We ran LAK with a full core hole on r2SCAN geometries on an O atom (neighbours Ga at 1.79 Å (which has 4 O), Ga at 1.83 Å (4 O), Zn at 1.96 Å (4 O)) in amorphous oxide of Ga and Zn in the atomic ratio 2:1 (defect-free, melt-quenched sample 4, broadened by 1 eV, energy scale aligned to the experimental peak of ZnO) (remark: such values missed their lab check; a learned potential made the glass) and found that its O K-edge absorption threshold (taken at a cross-section of 0.25 Mb) is 532.86 eV, its O K-edge XAS centroid (528–548 eV) is 538.83 eV, its energy of the 1st of 2 peaks in the oxygen K-edge X-ray absorption spectrum is 536.4 eV and its energy position of oxygen K-edge XANES peak 2 of 2 is 541.8 eV. We ran r2SCAN on Cl at an interstitial site (Cl_{i}) in Ag (silver) [#225] (Cl at its preferred site, with 6 Ag in its coordination shell) and found that its closest Cl-Ag contact is 2.50 angstrom and its Cl offset from the nearest ideal Ag position is 2.05 angstrom. When substitutional Mg on the Ga site (Mg_{Ga}) in GaAl3P4 [#215] (ordered alloy) is calculated with HSE06 (remark: not checked against measurements), the most positive stable charge is 0.00 e and the lowest stable net charge is -1 e. When an O atom (neighbours Zn at 2.04 Å (which has 4 O), Ga at 2.06 Å (5 O), In at 2.08 Å (6 O), Zn at 2.13 Å (5 O)) in amorphous InGaZnO_x (In/Ga/Zn molar ratio 2/1/3) (defect-free, melt-quenched sample 6, broadened by 1 eV, energy scale aligned to the experimental peak of ZnO) is calculated with r2SCAN with half a core hole (remark: not checked against measurements; a learned potential made the glass), the σ_peak (O K-edge absorption, 1st of 2 peaks) is 1.13 Mb and the absolute height of the 2nd of 2 peaks in the oxygen K-edge absorption spectrum is 1.27 Mb. We ran ωB97M-V/SMD//B3LYP-D4 on H2F3⁻-mediated Si–N bond scission in the SiCN model cluster Si(CH3)2(NH2)-NHSiH3 in water (3 additional explicit H₂O, etchant at 1 mol L⁻¹, alternative pathway (associative) rather than the lowest found) (remark: this method missed its lab check; ωB97M-V's Si-N barriers are far below those from measured etch rates) and found that its Δ‡G at 25 °C (greatest increase from the reactants or any preceding local minimum) is 55.8 kJ mol⁻¹. We ran r2SCAN with HSE06 band edges on substitutional Li on the Y site (Li_{Y}) in YAl3N4 [#8] (ordered alloy) (remark: not converged with the cell's size) and found that its 0–0 transition energy for hole capture starting from charge state -1 is 1.86 eV, its relaxation energy for hole capture in charge state -1 is 1.09 eV and its classical hole capture barrier from the configuration coordinate diagram (initial charge -1) is 0.14 eV. When randomly placed interstitial B atoms in Co [P63/mmc] (6.2 per 100 lattice sites, begun with parallel moments) is calculated with LDA on PBEsol geometries (remark: many defects may have changed form on relaxing; not fully relaxed), the average local moment magnitude is 1.34 μ_B and the largest local magnetic moment magnitude is 1.61 μ_B. We ran r2SCAN on substitutional tin (Sn_Ga) near the interface in an amorphous Al2O3-on-InGa3Zn2O8 stack, both layers amorphous (layer: amorphous InGa3Zn2O8, distance from interface 1: 6.3 Å, bonded atoms: 4 O) (remark: one site in one model; shallow levels aren't counted) and found that its thermodynamically stable charge state for all Fermi levels in the gap of amorphous InGa3Zn2O8 is 1 e. When a Cl atom (in Cl4W; bonded to W, and to 2 W of the surface) of reacted WCl6 (split into Cl4W (on W) and 2 × Cl (on W)) on adsorbate-free W (110) facet (surface coverage 0.88 nm⁻²) is calculated with r2SCAN+rVV10 (remark: other products may be lower), the bonded Cl–W distance is 2.59 angstrom, the shortest Cl–W bond length to the surface is 2.60 angstrom, the longest adsorbate–surface Cl–W bond is 2.63 angstrom and the height z (z = 0 at the top heavy atom of the adsorbate-free surface) is 2.2 angstrom. When the aqueous conversion of [Hg(C5H7O2)(H2O)3]⁺ (roughly seesaw, singlet, ligand bound by 1 C) to [Hg(C5H7O2)(H2O)]⁺ (linear, singlet, ligand bound by 1 C) (balanced by liquid water; ligand, in any protonation state: acetylacetonate) is calculated with r2SCAN-D4/SMD//B3LYP-D4 with no outer waters (remark: not checked against measurements), the standard-state Gibbs free energy change (25 °C) is 1.3 kJ mol⁻¹. We ran PBEsol on random substitution of aluminum by niobium in RuAl (ruthenium aluminide) [#221] (c = 11.8/100 per lattice site, or 24% relative to Al sites only) and found that its density of states at the Fermi level is 0.57 states/(eV atom). We ran rev-vdW-DF2 on solid Ru(C10H16)(cod) (C10H16 has SMILES C=C[CH-]CCC(C)=C([CH2-])C) (molecular crystal, space group 61 (Pbca), unit cell of 8 formula units) (remark: this method missed its lab check on differences between like compounds; this functional's sublimation energies depend on the pseudopotentials) and found that its electronic energy change on sublimation (no vibrational terms) is 118.8 kJ mol⁻¹, its molar enthalpy of sublimation at T = 298 K, taken as the electronic sublimation energy minus 2RT is 113.8 kJ mol⁻¹, its negative of the intermolecular contribution to the lattice energy (−U_inter) is 121.2 kJ mol⁻¹ and its single-molecule energy change on optimisation in vacuo from the solid-state geometry is -2.4 kJ mol⁻¹.